GGA-PBE gives 4H-ZnS (ε$_{biax}$ = -3% in the (0001) plane) a lowest optical phonon at the zone centre (negative if imaginary) of 50.60 cm⁻¹, a mean electronic relative permittivity of 5.906, a long-wavelength refractive index (mean over directions) of 2.430 and a birefringence (extraordinary less ordinary index) of 0.066. In experiments on unstrained ZnS (phase not stated), the electronic permittivity is 5.07 (square of refractive index, labelled sodium D line) and the refractive index is 2.356 (298 K). In experiments on unstrained ZnS (wurtzite, P63mc), the size of the birefringence is 0.004 (single crystal, at 1400 nm).
GGA-PBE predicts that Al$_{3}$Cu$_{3}$N$_{2}$F$_{6}$ in P-4m2 (under 8 GPa) has a lattice constant a of 3.868 Å, a lattice constant c of 9.440 Å, a density of 4.862 g/cm³ and a mean distance to the nearest neighbour of 1.936 Å.
GGA-PBEsol predicts that VNbO5 in Pm (+1.6% biaxial strain in the (001) plane) has a lattice constant a of 3.837 Å, a lattice constant b of 3.671 Å, a lattice constant c of 6.442 Å, a density of 4.210 g/cm³, a mean distance to the nearest neighbour of 1.814 Å and a shortest distance from Nb to its first shell of neighbours of 1.884 Å.
DFT-LDA gives Na$_{2}$O in Pn-3m (constrained to the Ag$_{2}$O lattice) a mean electron effective mass of 0.22 electron masses.
GGA-PBE predicts that ordered Ge$_{1.5}$Si$_{1.5}$N$_{4}$ in P-6 (ε$_{biax}$ = +1% in the (0001) plane) has a computed smallest direct gap of 3.062 eV.
GGA-PBE predicts that a sheet of WMo3S8 (+4.5% uniaxial strain along a shortest lattice vector) has a hole mass (harmonic mean over directions) of 1.955 m_e.
PET-OMat-S (machine-learned potential) gives GaIn$_{3}$Sc$_{2}$N$_{6}$ in Cm (remark: without LO-TO splitting) a highest zone-center phonon frequency of 589 cm⁻¹.
PET-OMAD-S (machine-learned potential) predicts that WPO$_{5}$ in Pnma (+2% [010] uniaxial strain, lateral dimensions fixed) has an energy relative to the unstrained cell of 4.086 meV/atom and a uniaxial stress, positive in tension of 4.554 GPa.
GGA-PBEsol predicts that hcp Co has a density of 9.484 g/cm³, a mean distance to the nearest neighbour of 2.435 Å, a lattice constant a of 2.452 Å, a lattice constant c of 3.962 Å and a mean distance from the Co site to its 12 nearest neighbours of 2.444 Å. Measurements on it find a density of 8.8 g/cm³ (hexagonal, 293 K) and a = 2.51, c = 4.068 Å (hcp, 298 K).
AM05 predicts that BiNaO$_{2}$ in C2/c has a lowest optical phonon at the zone centre (negative if imaginary) of 81.83 cm⁻¹.
GGA-PBE gives MnMgOTe in Pm a formation energy of -0.96 eV per atom.
GGA-PBE gives BaSrHf2O6 in Fm-3m (-1.2% biaxial strain in the (001) plane) an energy relative to the unstrained cell of 5.285 meV/atom and a mean in-plane stress, positive in tension of -4.757 GPa.